DFT results

We ran r2SCAN meta-GGA on Na12Li3CuMg4Mo12O48 in R-3 and found that its formation energy per atom is -2.29 eV/atom.

We ran r2SCAN+U on SrLa2Co2O6 in C2/m and found that its formation energy per atom is -2.69 eV/atom.

When Y3CuSiS7 in P6_3 is calculated with HSE06 hybrid DFT, the formation energy per atom is -1.72 eV/atom.

When CsGdI4 in Pbcm is calculated with r2SCAN meta-GGA, the formation energy per atom is -1.67 eV/atom.

When In3Te2 in R-3m is calculated with r2SCAN+rVV10, the formation energy per atom is -0.31 eV/atom.

When Ni2GeMoRe2O14 in P-31c is calculated with r2SCAN+U+rVV10, the formation energy per atom is -1.67 eV/atom.

When BaNb2O3 in Cmcm is calculated with r2SCAN meta-GGA, the formation energy per atom is -2.50 eV/atom.

When Sm2Ta2O7Cl2 in C2/m is calculated with r2SCAN meta-GGA, the formation energy per atom is -3.29 eV/atom.